Simulation summary

Compound & Symmetry & Case & Theory & Remark & Substitutional energy [eV] \\
\hline
Co₄Al₁₃ & Pnnm & Hg on the Al site (site 8 of 15), 1 in 78 & HSE06 & - & 1.24 \\
ordered In₀.₅Al₀.₅P & Pm & Pb on the In site (site 3 of 3), 1 in 6 & LDA & doubtful: it includes the strain energy of another functional's geometry & 1.58 \\
AgSn2As3 & Cc & S substituting for As (site 1 of 3), 1 in 18 & r2SCAN & - & 0.16 \\
Cu₂ZnAsS₄ & I4̄2m & P on the S site, 1 in 16 & PET-OMat-S (machine-learned potential) & - & 0.60 \\
Ti₃Co₅ & Cmmm & W on the Ti site (10-fold site), 1 in 12 & PET-OMat-S (machine-learned potential) & - & 1.02 \\
V₃Mo₂Pd & P4/mmm & Ti on the vanadium site (next to 4 Mo, 4 Pd and 6 V), 1 in 12 & HSE06 & doubtful: it includes the strain energy of another functional's geometry & -0.78 \\
Ag2Te2S & P-1 & Se substituting for Te (next to 3 Ag and 1 Te), 1 in 12 & optPBE-vdW & doubtful: it includes the strain energy of another functional's geometry & -0.02 \\
wurtz-stannite Cu₂CdSiSe₄ & - & Nb on the Cd site, 1 in 4 & PBEsol & - & 2.12 \\
Ti₅RhPd₄ & P4/mmm & vanadium on the Ti site (site 1 of 3), 1 in 20 & PBEsol & - & 0.82 \\
Co2FeSi & Fm-3m & Sb substituting for Co, 1 in 16 & HSE06 & - & 5.06 \\
Sc₅Ge₃ & P6₃/mcm & Mo on the Sc site (8-fold site), 1 in 20 & SOGGA11 & - & 1.55 \\
delta-hafnium nitride & - & Re on the Hf site, 1 in 16 & PET-OMAD-S (machine-learned potential) & - & 5.35 \\